Calculated properties

Formula; Space group; System; Functional; Remark; Result
zinc-blende GaAs; -; As-B pair (AsGa–BGa), charge +1, spin 1/2, about Cs symmetry, nucleus: As with 1 B at 2.14 Å and 3 Ga at 2.49 Å, 3.43 Å from the atom with the most spin; r²SCAN on HSE06 geometries; "the isotropic part lacks core polarization; in a test radical the isotropic part was over 25% off the all-electron value"; "isotropic ⁷⁵As hyperfine coupling a 91.7 MHz; axial ⁷⁵As hyperfine coupling b (A∥ = a + 2b) 5.85 MHz"
SiO2 (nitrided) on SiC (4H polytype, polar planes); -; "Si atom (bonded to 3 O at 1.60 to 1.62 Å and 1 N at 1.86 Å; 2.4 Å from the defect's centre; 2.6 Å into the amorphous SiO2 from the interface at the Si face (0001) of 4H-SiC) at interstitial H (charge +1; 1.4 Å into the amorphous SiO2 from the interface at the Si face (0001) of 4H-SiC) in a stack"; HSE06 ΔSCF; "atoms' shifts narrowly missed their lab check; one small model of the interface; the frozen core made Si's shifts 12% too large in test molecules"; core-level Si 2p binding-energy shift (relative to the same atom without the defect) 1.15 eV
alpha-quartz SiO2; P3221; F on O's site next to a vacancy of O, net spin 0 μB at charge +1 and 1 μB at charge 0; r²SCAN; such values missed their lab check; "relaxation energy (charge +1, from the geometry of charge 0) 2.02 eV; relaxation energy (charge 0, from the geometry of charge +1) 2.37 eV"
the gas-phase protolysis Mo(NH2)Cl3 + NH3 → Mo(NH2)2Cl2 + HCl; -; -; PBE0-D3(BJ)//ωB97X-D3(BJ); the same calculation in ωB97M-V missed its lab check on transition metals' reaction enthalpies; reaction enthalpy at 298 K 57.2 kJ/mol
clean AlN(10-10) surface; -; ordered monolayer of the thiol C11H25NS (R-SH → RS* + H*, R = 11-aminoundecyl, H* on a surface anion), 2.59 molecules per nm², 2 per cell; BEEF-vdW on rev-vdW-DF2 geometries; not checked against measurements; reaction energy per molecule (from the uncoated surface and the gas, negative if favourable) -3.53 eV
gaseous Ru(dmbd)(CO)3; -; name: tricarbonyl(2,3-dimethylbutadiene)ruthenium; binary-encounter-Bethe (BEB) theory on G0W0 levels//ωB97X-D3(BJ); not checked against measurements; "total electron-impact ionization cross section at 10 eV 0.680 Å²; total electron-impact ionization cross section at 12 eV 2.06 Å²; total electron-impact ionization cross section at 15 eV 4.59 Å²; total electron-impact ionization cross section at 20 eV 11.0 Å²; total electron-impact ionization cross section at 30 eV 20.8 Å²; total electron-impact ionization cross section at 50 eV 29.0 Å²"
orthorhombic (Pca2_1) Hf0.5Zr0.5O2(001) ferroelectric capacitor with Ta-terminated TaN(111) electrodes at zero bias; -; 8 cation planes thick, ordered alloy, rock-salt TaN strained to fit the film, abrupt single-domain model, polarization counted from cubic fluorite, with 1 O removed for each outermost cation at its top interface, polarized toward the top interface; PBEsol on r²SCAN+rVV10 geometries; "not checked against measurements; an electrode reconstructed; an electrode reconstructed in the reference capacitor"; shift of the top interface's electron barrier from the stoichiometric interface's -1.16 eV
Ti_S defect in a free-standing 1T-HfS2 monolayer; -; -; r²SCAN+rVV10 + SOC; such values missed their lab check; "transition level above valence band (+2/+1) 0.64 eV; transition level below conduction band (+2/+1) 0.93 eV; transition level relative to the vacuum level (+2/+1) -6.00 eV"